Computed values

Al(N(CH3)2)F2(ad) dissociation to Al(N(CH3)2)F(ad) + F(ad) over RuAl(100) (Al termination) by harmonic transition-state theory on RPBE//rev-vdW-DF2 -> log10 of the forward rate constant in s⁻¹ (200 °C) 0.9, log10 of the forward rate constant in s⁻¹ (300 °C) 3.0, log10 of the forward rate constant in s⁻¹ (400 °C) 4.4, log10 of the backward rate constant in s⁻¹ (300 °C, per site at unit coverages) 8.1, log10 of the reaction probability per collision from the gas (300 °C) -0.1
hydroxylated monoclinic ZrO2(-111), with 4.5 bridging OH per nm², reaction Mo(C6H6)2 → Mo(C6H6)* + C6H6, 1.33 nm² cell by r2SCAN+rVV10 (remark: this method missed its lab check on barriers; a lower path may exist; from a constrained structure, not a true saddle) -> activation barrier (from the adsorbed state) 2.28 eV
the gas-phase reaction TiCl3(NEt2) → TiCl2(NEt2) + Cl by CCSD(T)//PBE0-D3(BJ) -> bond dissociation enthalpy at 298 K 410.5 kJ/mol
C-type O3Y2, substitutional nitrogen on the oxygen site, energetically preferred configuration in each charge state by HSE (remark: not checked against measurements) -> change in formation energy at a hydrostatic volume change of -1.5% (charge -1, Fermi level at the valence band top) 57 meV, change in formation energy at a hydrostatic volume change of +1.5% (charge -1, Fermi level at the valence band top) -56 meV, change in formation energy at -2% biaxial strain in the (001) plane in the most favourable orientation (charge -1, Fermi level at the valence band top) 33 meV, change in formation energy at +2% biaxial strain in the (001) plane in the most favourable orientation (charge -1, Fermi level at the valence band top) -145 meV, change in formation energy at -1% strain under uniaxial stress along [110] in the most favourable orientation (charge -1, Fermi level at the valence band top) -2 meV, change in formation energy at +1% strain under uniaxial stress along [110] in the most favourable orientation (charge -1, Fermi level at the valence band top) -35 meV
surface step MoBr* + H* → Mo* + HBr* on the Mo(111) surface by r2SCAN+rVV10//rev-vdW-DF2 (remark: this method puts whole depositions too far uphill) -> reaction energy (each species adsorbed separately) 2.81 eV
acetic acid adsorbed on Si(100)-(2×1), with one Cl on each dimer atom, coverage 0.85 × 10¹⁴ cm⁻², molecular state by RPA@PBEsol//r2SCAN+rVV10 (remark: not checked against measurements) -> adsorption energy (negative if bound) -0.18 eV
gaseous SiCl(NH3), name: amminechlorosilicon by PBE0-D3(BJ)//ωB97X-D3(BJ) (remark: not checked against measurements) -> vertical ionization energy 6.43 eV, adiabatic ionization energy 6.28 eV, adiabatic electron affinity (the anion is in loosely held pieces) 0.59 eV, anion vertical detachment energy (the anion is in loosely held pieces) 1.70 eV
a-InGaZnO4, O atom (of a hydroxyl; neighbours Ga at 1.89 Å (which has 4 O), Ga at 1.89 Å (4 O); H at 1.005 Å; 1.0 Å from the defect) at interstitial H (charge +1; as a hydroxyl; nearest metals Ga at 2.4 Å, Zn at 2.6 Å, Ga at 2.6 Å, Ga at 3.1 Å and Zn at 3.1 Å), spectral broadening 1 eV, measured ZnO peak used as the energy calibration standard by r2SCAN with a full core hole (remark: not checked against measurements; a learned potential made the glass) -> peak cross-section of the O K-edge absorption (1st of 2 peaks) 1.24 Mb, peak cross-section of the O K-edge absorption (2nd of 2 peaks) 1.45 Mb
elementary step CH2CHCHC* + * → CHCHCHC* + H* on CoSi2(111) with Si termination by rev-vdW-DF2 (remark: not checked against measurements) -> reaction energy (each species adsorbed separately) -0.10 eV
the reaction SiCl3I* → SiCl2I* + Cl* on Ni-terminated δ-Ni2Si(100) (axes b < a < c) by optB88-vdW//rev-vdW-DF2 (remark: not checked against measurements; a bond is so stretched that an adsorbate may be little more than its pieces) -> reaction energy (each species adsorbed separately) -1.39 eV
amorphous Si2N2O surface terminated with 1.7 NH2, 3.4 OH and 3.4 NH groups per nm², reaction N-H* + SiH4 → N-SiH3* + H2, lateral cell area 1.18 nm², under 10 Pa of gas by transition-state theory on r2SCAN+rVV10 (remark: this method missed its lab check on sticking probabilities; its edge-sharing tetrahedra may be unusually reactive; one patch of a glass that a learned potential made; the slab has a lower form; with estimated vibrations) -> log10 of the prefactor of the reaction from the adsorbed state in s⁻¹ (250 °C) 10.7, log10 of the rate constant of the reaction from the adsorbed state in s⁻¹ (250 °C) -3.1
La-doped HfO2/SiO2/Si(001), O atom (bonded to 2 Si at 1.61 to 1.68 Å with an angle of 136°; 1.6 Å from the defect's centre; 0.2 Å into the Si from the Si/SiO2 interface at the channel's upper face) at a Si dangling bond (backed by two Si and one O) (charge +1; 0.9 Å into the Si from the Si/SiO2 interface at the channel's upper face) in a stack by HSE (remark: one small model of the interface) -> intrinsic-atomic-orbital (IAO) charge of O (ground state) -0.85 e
the reaction Al(N(CH3)2)2* + TaCl5* → Al(N(CH3)2)2Cl* + TaCl4* on Al-terminated Al3Ta(110) by harmonic transition-state theory on rev-vdW-DF2 (remark: this method missed its lab check on barriers; a lower minimum lies just before the saddle) -> log10 of the forward rate constant in s⁻¹ (200 °C, per site at unit coverages) 11.8, log10 of the forward rate constant in s⁻¹ (300 °C, per site at unit coverages) 11.8, log10 of the forward rate constant in s⁻¹ (400 °C, per site at unit coverages) 11.8
coherently strained Ag on Zr(0001) by r2SCAN+rVV10 (remark: this method missed its lab check on wetting; the slab's magnetism may be an artefact) -> energy per atom to add monolayer 1 from the unstrained bulk metal (negative if it wets) -0.31 eV, energy per atom to add monolayer 2 from the unstrained bulk metal 0.20 eV, energy per atom to add monolayer 3 from the unstrained bulk metal 0.23 eV, change in surface energy from the first monolayer, against the bulk metal -0.56 J/m², binding energy per atom of the first monolayer against free atoms (positive if bound) 3.49 eV, energy per atom to bury the first monolayer under the substrate's top layer 0.76 eV
amorphous Y2Si2O7, reaction Y-O + H2O → Y-OH + H-O of one molecule with one Y-O bond, at one 2.37 Å bond picked as typical, with the attacked Y bonded to 7 O, and the leaving O to 1 Si and 2 Y at angles of 87° and 129° to the bond by r2SCAN+rVV10 (remark: not checked against measurements; a learned potential made the glass; other bonds change too; the search is unsure in glasses with a metal) -> energy of the molecule beside the bond before it reacts (relative to the free gas and the empty glass) 0.78 eV
wurtzite GaN with Li on 4.17% of the cation sites and Si on 8.33% of the cation sites, stress-free, one quasi-random Ga42Si4Li2N48 cell by GGA-PBEsol (remark: the same calculation in r2SCAN+rVV10 missed its lab check) -> optical permittivity perpendicular to c 5.70, optical permittivity along c 5.88